Calculated properties

With DFT-PBEsol, we obtain for RbInTe2 [I4/mcm] a calculated band gap of 1.04 eV.